Simulation summary

monoclinic Ba2SrSb2(010) surface [P2_1/c], Ba-terminated, with Ba and Sr beneath / r2SCAN+rVV10 / E_CBM − ESS (lowest unoccupied surface state) 0.11 eV / mean in-plane tensile surface stress 0.0 N/m
SrCa2P2 [P-3m1], (0001) surface, ending in Ca over P / r2SCAN+rVV10 / E_CBM − ESS (lowest unoccupied surface state) 0.31 eV / mean in-plane tensile surface stress 1.4 N/m
tetragonal Ca4AsNSe(110) surface [I4mm], terminated by half a plane of Ca, with Ca2AsNSe beneath / DFT (r2SCAN) / E_CBM − ESS (lowest unoccupied surface state) 0.14 eV / mean in-plane tensile surface stress 0.5 N/m
marcasite-type FeSe2 [Pnnm], (010) surface, ending in Se over Fe / DFT (r2SCAN) / E_CBM − ESS (lowest unoccupied surface state) 0.63 eV / mean in-plane tensile surface stress 0.6 N/m
ErPS [Pnma], (001) surface, ending in 2 S over Er / DFT (r2SCAN) (remark: 4f levels left out) / E_CBM − ESS (lowest unoccupied surface state) 0.10 eV / mean in-plane tensile surface stress 3.2 N/m
Bi2Fe2Ga2O9 [Pbam], (001) surface, ending in half a plane of Bi2O2 over 2 O / r2SCAN+U / E_CBM − ESS (lowest unoccupied surface state) 0.19 eV / mean in-plane tensile surface stress 0.3 N/m
orthorhombic TlTaS3(100) surface [Pnma], terminated by Tl (out of TlS), with S, half a plane of S, Ta, TlS, S (out of TlS) and Ta beneath / DFT (r2SCAN) / E_CBM − ESS (lowest unoccupied surface state) 0.29 eV / mean in-plane tensile surface stress 0.1 N/m
monoclinic Eu2W3O12 (europium(III) tungstate) [C2/c], (001) surface, O-terminated, with WO beneath / DFT (r2SCAN) / E_CBM − ESS (lowest unoccupied surface state) 0.13 eV / mean in-plane tensile surface stress 1.3 N/m
monoclinic Fe2InO4(001) surface [P2/c], terminated by half a plane of In, with O beneath / DFT (r2SCAN) / E_CBM − ESS (lowest unoccupied surface state) 0.11 eV / mean in-plane tensile surface stress 0.0 N/m
triclinic Nd2Co(SO4)2(TeO3)2(001) surface [P-1], terminated by half a plane of Co, with O beneath / r2SCAN+U (remark: 4f levels left out) / E_CBM − ESS (lowest unoccupied surface state) 0.96 eV / mean in-plane tensile surface stress -0.2 N/m
orthorhombic VP2O7(100) surface [Fdd2], O-terminated, with P beneath / r2SCAN+U / E_CBM − ESS (lowest unoccupied surface state) 0.57 eV / mean in-plane tensile surface stress 0.7 N/m
marcasite-type nickel diselenide(010) surface [Pnnm], Se-terminated, with Ni beneath / DFT (r2SCAN) / E_CBM − ESS (lowest unoccupied surface state) 0.12 eV / mean in-plane tensile surface stress 1.0 N/m
Sr3NiScO6 [C2/c], (001) surface, ending in half a plane of Ni over O / r2SCAN+U / E_CBM − ESS (lowest unoccupied surface state) 0.12 eV / mean in-plane tensile surface stress -0.1 N/m
orthorhombic V2SiO4(100) surface [Pnma], V-terminated, with 2 O beneath / r2SCAN+U / E_CBM − ESS (lowest unoccupied surface state) 0.92 eV / mean in-plane tensile surface stress -1.1 N/m
hexagonal La3ZnAlS7(11-20) surface [P6_3], La-terminated, with S beneath / DFT (r2SCAN) / E_CBM − ESS (lowest unoccupied surface state) 0.12 eV / mean in-plane tensile surface stress 0.3 N/m
Zr3N4 [Pnma], (001) surface, ending in N over N, Zr and Zr / DFT (r2SCAN) / E_CBM − ESS (lowest unoccupied surface state) 0.39 eV / mean in-plane tensile surface stress -0.9 N/m
La5V2O12 [C2], (100) surface, ending in 2 La over 4 O / r2SCAN+U / E_CBM − ESS (lowest unoccupied surface state) 0.13 eV / mean in-plane tensile surface stress 0.4 N/m
Sr2CrNbO6 [Fm-3m], (111) surface, ending in half a plane of Cr over SrO3 / r2SCAN+U / E_CBM − ESS (lowest unoccupied surface state) 0.39 eV / mean in-plane tensile surface stress -1.5 N/m
monoclinic Sr8PtSi2O14(20-1) surface [C2], O-terminated, with SiO beneath / DFT (r2SCAN) / E_CBM − ESS (lowest unoccupied surface state) 0.14 eV / mean in-plane tensile surface stress 0.8 N/m
SnSO4 [Pnma], (100) surface, ending in O (out of SO) over S (out of SO) and 2 O / r2SCAN+rVV10 / E_CBM − ESS (lowest unoccupied surface state) 0.29 eV / mean in-plane tensile surface stress -0.3 N/m
Mn3(BO3)2 [Pnnm], (011) surface, ending in O over MnO / r2SCAN+U / E_CBM − ESS (lowest unoccupied surface state) 0.36 eV / mean in-plane tensile surface stress 0.3 N/m
β-zinc tetraborate(010) surface, O-terminated, with 2 B (out of B2O4), Zn, 4 O (out of B2O4) and 2 O beneath / DFT (r2SCAN) / E_CBM − ESS (lowest unoccupied surface state) 1.83 eV / mean in-plane tensile surface stress 1.0 N/m
trigonal MgBe2N2(0001) surface [P-3m1], Be-terminated, with N beneath / DFT (r2SCAN) / E_CBM − ESS (lowest unoccupied surface state) 1.24 eV / mean in-plane tensile surface stress 4.8 N/m
orthorhombic BeSiAsP(001) surface [I2_12_12_1], terminated by half a plane of As, with BeSi beneath / DFT (r2SCAN) / E_CBM − ESS (lowest unoccupied surface state) 0.46 eV / mean in-plane tensile surface stress 1.5 N/m
MgSnP2 [I-42d], (110) surface, ending in MgSnP2 over MgSnP2 / DFT (r2SCAN) / E_CBM − ESS (lowest unoccupied surface state) 0.44 eV / mean in-plane tensile surface stress 0.5 N/m
orthorhombic Co2(SeO3)F2(010) surface [Pnma], F-terminated, with Co beneath / r2SCAN+U / E_CBM − ESS (lowest unoccupied surface state) 0.19 eV / mean in-plane tensile surface stress 1.4 N/m
cubic inverse perovskite Ca3GeO(110) surface, terminated by half a plane of Ca, with CaGeO beneath / DFT (r2SCAN) (remark: The ionisation energy lies outside the usual range, so it may be wrong) / E_CBM − ESS (lowest unoccupied surface state) 0.25 eV / mean in-plane tensile surface stress 0.6 N/m
orthorhombic BiSbSe3(102) surface [Pnma], Se-terminated, with Bi beneath / r2SCAN+rVV10 / E_CBM − ESS (lowest unoccupied surface state) 0.17 eV / mean in-plane tensile surface stress 0.2 N/m
tetragonal Ba3TiO5(101) surface [I4/mcm], terminated by half a plane of O, with O and Ba beneath / DFT (r2SCAN) / E_CBM − ESS (lowest unoccupied surface state) 0.10 eV / mean in-plane tensile surface stress 0.2 N/m
monoclinic Al4SiO8(010) surface [C2/m], Al4SiO8-terminated, with Al4SiO8 beneath / DFT (r2SCAN) / E_CBM − ESS (lowest unoccupied surface state) 1.80 eV / mean in-plane tensile surface stress 1.0 N/m
2H-CuFeO2 [P63/mmc], (11-20) surface, ending in CuFeO2 over CuFeO2 / r2SCAN+U / E_CBM − ESS (lowest unoccupied surface state) 0.13 eV / mean in-plane tensile surface stress 0.6 N/m
monoclinic CaMnSi2O6(110) surface [C2/c], O-terminated, with Mn beneath / r2SCAN+U / E_CBM − ESS (lowest unoccupied surface state) 0.45 eV / mean in-plane tensile surface stress 1.9 N/m